r²SCAN on rescaled RPBE geometries run on Co in P6_3/mmc, no. 194, F_i, FM order, HF/H2 atmosphere with 1 bar of each gas, with compound formation suppressed (remark: not checked against measurements; this functional tends to overestimate metals' moments) finished: log10 of the fluorine solubility (atoms per host atom) at 100 °C = -55.0, log10 of the fluorine solubility (atoms per host atom) at 400 °C = -32.4, log10 of the fluorine solubility (atoms per host atom) at 800 °C = -21.9
rev-vdW-DF2 run on SiCl2F* → SiClF* + Cl* on the Mo/Si-terminated (110) surface of tetragonal MoSi2 finished: Si–Cl distance in the transition state, breaking bond = 2.92 Å, ν_imag of the transition state (magnitude, slab frozen) = 66 cm^-1, q_Bader(ads) at the TS = -0.62 e, E_ZPE(TS) − E_ZPE(IS) = -0.01 eV
r2SCAN run on initially bare TiN(100), with N replaced by 3 F at 2.8 per nm², recoil ejection of TiF4 from the surface, TiF4 kicked as a unit along the outward surface normal, shared ligands included, bound by 1 Ti-N and 4 F-Ti bonds, Ti 0.20 Å below the topmost atom, 0.71 nm² supercell, T = 0 K finished: average net atomic charge (Bader) per Ti atom bonded to it before the recoil is applied = 1.80 e
PBE0-D3(BJ)/SMD//B3LYP-D4 run on silicon nitride wet-etch step in which aqueous F⁻ with NH4⁺ breaks the Si-N bond of the model cluster Si(OH)2F-NHSiH3, associative reaction path, 1 M etchant as a preformed complex, 3 added explicit waters (remark: this method missed its lab check; ωB97M-V's Si-N barriers are far below those from measured etch rates) finished: maximum Gibbs energy rise from the reactants or any minimum to a later transition state at 25 °C = 27.9 kJ/mol, lg(k/s⁻¹) per bond from Eyring theory at 25 °C and c(preassociated etchant) = 1 mol/L = 7.9
HSE06 on r²SCAN geometries run on Ga-Zn-O in the amorphous phase (Ga:Zn at. ratio 2:1), O atom (bonded to 2 Ga and 1 Zn; to 1 Ga and 2 Zn without the defect; 1.83 Å from the defect) at an O vacancy holding one H (charge -1; as H on metal; the missing O was bonded to 2 Ga and 1 Zn; nearest metals Zn at 1.8 Å, Ga at 1.8 Å, Ga at 2.4 Å, Ga at 3.0 Å and Ga at 3.2 Å) (remark: such values missed their lab check; a learned potential made the glass; it may ionize in a larger cell; metals trap two of the electrons) finished: nuclear quadrupole coupling constant C_Q of ¹⁷O = 3.32 MHz
rev-vdW-DF2 run on α-cristobalite SiO2(101) with 4.9 single silanols per nm², band of the O-H stretch of OH bonded to Hf (the highest in wavenumber of 3 such; one mode per cell) at the reacting site before the step Hf-O-H* + GaMe3 → Hf-O-GaMe2* + CH4 (earlier: HfCl4 binds at O-H and loses Cl as HCl, then H2O replaces the grafted group's Cl with OH, releasing HCl (three times)), 1.6 nm² cell finished: average length of the stretching bonds = 0.964 Å
PBE0-D3(BJ)//ωB97X-D3(BJ) run on reaction WOCl4(thf)(g) + e⁻ → WCl4(thf)(g) + O⁻(g), thf: tetrahydrofuran (remark: not checked against measurements) finished: thermodynamic energy threshold E_thr at 0 K = 4.41 eV
RPBE run on diffusion of the pair of substitutional S and a vacancy on Al sites along the Σ5 (310)[001] symmetric tilt grain boundary in CsCl-type RhAl (remark: not checked against measurements) finished: E_segr vs the same defect in bulk RhAl (<0 = bound) = -2.18 eV
r²SCAN on HSE06 geometries run on ordered Hf0.5Zr0.5O2 in Pc, no. 7, La_Zr–Y_Zr complex, polar orthorhombic phase, Hf and Zr in alternate (001) planes, charge -1, spin 1/2, about C1 symmetry, nucleus: O with 1 Hf at 2.06 Å, 1 O at 2.12 Å, 1 Y at 2.23 Å and 1 La at 2.29 Å, with the most spin (remark: this charge is never the stable one) finished: oxygen-17 quadrupole coupling constant (QCC) = -8.76 MHz, net spin within the atom's Voronoi cell = 0.510 electrons
r²SCAN with HSE06 band edges run on ZnSe, Au_i, using elemental reference phases for the atomic chemical potentials (remark: a lower state may be missing; not checked against measurements) finished: formation energy for EF in the middle of the band gap = 2.09 eV, lowest-formation-energy charge state at midgap = 1 e
HSE06 run on O interstitial near the amorphous HfO2/amorphous Al2O3 interface, charge-dependent bonding (+2: 2 Al + 1 Hf, -2: 3 Al), 1.7 Å within a-Al2O3 from interface 1 (remark: one site in one model; includes a wider rearrangement of the stack; its depth differs with its charge; this method missed its lab check) finished: disproportionation energy U_eff for 2 D^q → D^(q+1) + D^(q−1), q = -1 = -0.86 eV
PBEsol + Landauer transport run on Mn at the Si site of the Σ5 (310) symmetric tilt grain boundary about [001] in fluorite CoSi2, segregant areal density 1.12 nm^-2 (remark: the same calculation in r2SCAN missed its lab check on pure metals' clean boundaries; a lower structure may exist; what a magnetic solute adds depends strongly on the functional; may not be converged) finished: increase in resistance-area product over the clean boundary = 0.24 fΩ m², Sharvin-corrected specific resistance = 2.47 fΩ m², average reflection probability R = 66.6 %, areal Landauer conductance = 0.2698 ×10¹⁵ S/m²
PBEsol on HSE06 geometries run on Si, C_Si–Te_Si complex, charge +1, spin 1/2, about C3v symmetry, nucleus: Te with 3 Si at 2.58 Å, part of the defect, 2.97 Å from the atom with the most spin (remark: sensitive to the k-mesh) finished: net spin within the atom's Voronoi cell = 0.022 electrons
PBEsol ΔSCF on r²SCAN+rVV10 geometries run on bare GaAs(110), surface Ga atom (bonded to 3 As, and to O of the adsorbate; 0.4 Å below the adsorbate-free surface's top heavy atom) beside intact adsorbed RuO4, coverage 0.74 per nm² (remark: its lab check passed, but had no case like this; partly dissociated, with a bond stretched by over 18%; a bond of the surface opens) finished: XPS chemical shift of Ga 2p3/2 from the substrate component = -0.36 eV
HISS + transition-state theory with r²SCAN prefactors run on H_int in a-InGaSnZnO, In:Ga:Sn:Zn = 2:1:1:2, mean value over samples (remark: a learned potential made the glass; the activation energy is too high, to judge by measurements on In-Ga-Zn oxides) finished: base-10 logarithm of the defect diffusivity in cm²/s at 100 °C in the +1 charge state = -20.1, base-10 logarithm of the defect diffusivity in cm²/s at 200 °C in the +1 charge state = -16.1, base-10 logarithm of the defect diffusivity in cm²/s at 300 °C in the +1 charge state = -13.5, base-10 logarithm of the defect diffusivity in cm²/s at 400 °C in the +1 charge state = -11.6
r²SCAN+rVV10//rev-vdW-DF2 run on reaction Ir(cod)(Cp)* + H* → Ir(cod)* + CpH* on Ir(100), cod: 1,5-cyclooctadiene (remark: this method puts whole depositions too far uphill) finished: reaction energy relative to isolated adsorbed species, without coadsorbate interactions = -3.35 eV